DFT results

With transition-state theory on optB88-vdW//r²SCAN+rVV10, we obtain for the reaction HfCl4 → HfCl3* + Cl* at a full inhibitor layer of dichlorodimethylsilane (bound by SiMe2Cl2 + H* → SiC2H6Cl* + HCl; 3.3 per nm²), less one molecule per cell, on amorphous HfO2 surface bearing 6.7 OH groups per nm² (10 Pa gas pressure, 1.19 nm² cell) (remark: not checked against measurements; an unconfirmed saddle; one patch of a glass that a learned potential made; the product can fall back, so it assumes a further step that takes 1 s; with estimated vibrations) a log₁₀ of the net reaction rate per surface site (s⁻¹) at 150 °C, side reactions ignored of -4.8, a log₁₀ of the net reaction rate per surface site (s⁻¹) at 250 °C, side reactions ignored of -6.3 and a log₁₀ of the net reaction rate per surface site (s⁻¹) at 350 °C, side reactions ignored of -7.4.

With r²SCAN+rVV10, we obtain for bis(cyclopentadienyl)dimethylhafnium adsorbed on a full inhibitor layer of 3-hexyne (bound by hexyne → C6H9* + ½ H2; 2.7 per nm²) on clean (111) facet of Cu (1.48 nm² of surface per supercell) a shortest hafnium–hydrogen distance, from the molecule to an inhibitor of 3.36 Å, a Hf height of the precursor above the pristine layer's top heavy atom of 2.9 Å and a net QTAIM (Bader) charge of the adsorbed species of 0.01 e.

With rev-vdW-DF2//r²SCAN+rVV10, we obtain for MoF6 adsorbed on clean (10-10) facet of Ru (0.92 nm² of surface per supercell) (remark: this method missed its lab check on desorption; its electronic state is in doubt; r2SCAN+rVV10's magnetism here may be an artefact) an energy of molecular adsorption, with negative values meaning bound of -2.74 eV.

Calculations on the reaction MoO2Cl2 → MoO2Cl* + Cl* at a full inhibitor layer of iodoethane (bound by EtI → C2H5* + I*; 1.7 per nm²) on pristine TiN(100) (10 Pa gas pressure, 1.78 nm² cell) with transition-state theory on rev-vdW-DF2//r²SCAN+rVV10 (remark: not checked against measurements; with estimated vibrations) yield an activation energy of the reaction from the adsorbed state, from the local Arrhenius slope at 400 °C of 0.55 eV, a log10 k_fwd (k_fwd in s⁻¹, adsorbed reactant) at 400 °C of 9.1, a log10 of the rate constant of the reverse reaction in s⁻¹ at 400 °C of 10.4 and a log10 of the forward rate per site in s⁻¹ at 400 °C, ignoring the reverse reaction of 4.2.

With transition-state theory on optB88-vdW//r²SCAN+rVV10, we obtain for the reaction LaCp3 → C15H14La* + H* (by C-H scission; LaCp3 = tris(cyclopentadienyl)lanthanum) at a full inhibitor layer of butanethiol (bound by BuSH → C4H9S* + ½ H2; 6.1 per nm²), less one molecule per cell, on clean (110) facet of W (10 Pa gas pressure, 1.48 nm² cell) (remark: not checked against measurements; from a constrained structure, not a true saddle; the inhibitors move aside, over an unknown barrier; the reference layer relaxed to a lower form; the top may be a constrained point on the way into the layer; with estimated vibrations) an activation energy of the reaction from the adsorbed state, from the local Arrhenius slope at 250 °C of 4.08 eV, a log10 k_fwd (k_fwd in s⁻¹, adsorbed reactant) at 250 °C of -28.3 and a base-10 logarithm of the reactive sticking coefficient, 250 °C of -37.1.

Calculations on the reaction O-H* + MoCl5 → O-MoCl4* + HCl at a full inhibitor layer of benzoic acid (bound by PhCOOH + OH* → C7H5O2* + H2O; 3.4 per nm²) on amorphous SiO2 surface bearing 4.1 OH groups per nm² (10 Pa gas pressure, 1.45 nm² cell) with transition-state theory on optB88-vdW//r²SCAN+rVV10 (remark: not checked against measurements; a higher saddle may lie on the way; one patch of a glass that a learned potential made; the slab has a lower form; with estimated vibrations) yield a log10 k_fwd (k_fwd in s⁻¹, adsorbed reactant) at 400 °C of -9.4.

With transition-state theory on ωB97M-V//r²SCAN+rVV10, we obtain for the reaction N-H* + HfCl4 → N-HfCl3* + HCl on (0001) surface of β-Si3N4 bearing 6.0 chlorine atoms and 6.0 NH groups per square nanometer (10 Pa gas pressure, 1.50 nm² cell) (remark: r2SCAN+rVV10 missed its lab check on sticking probabilities; a lower path may exist; with estimated vibrations) a log10 k_fwd (k_fwd in s⁻¹, adsorbed reactant) at 250 °C of -22.1.

With HSE06-D3(BJ)//r²SCAN+rVV10, we obtain for the reaction Si-H* + Hf(NEtMe)4 → Si-Hf(NEtMe)3* + HNEtMe (Hf(NEtMe)4 = tetrakis(ethylmethylamido)hafnium) on Si(100)-(2×1) surface with one NH2 and one H per dimer and all NH2 groups aligned on one side of the row (1.18 nm² of surface per supercell) (remark: r2SCAN+rVV10 missed its lab check on barriers; a lower path may exist; crowded by its periodic images) an ETS − EIS, with the adsorbed state as initial state (IS) of 1.02 eV and a transition-state energy referenced to the reactants at infinite separation of -0.02 eV.

With optB88-vdW//r²SCAN+rVV10, we obtain for the reaction O-H* + MoCl5 → O-MoCl4* + HCl on (0001) facet of hexagonal La2O3 bearing 10.0 hydroxyl (OH) groups per square nanometer (1.20 nm² of surface per supercell) (remark: not checked against measurements; the slab has a lower form; the surface has many forms, and lower ones may exist) an energy of the adsorbed products relative to the separated reactants of -2.79 eV, a reaction energy to the fully separated products, referenced to the separated reactants of -2.64 eV and a gaseous product desorption energy of 0.14 eV.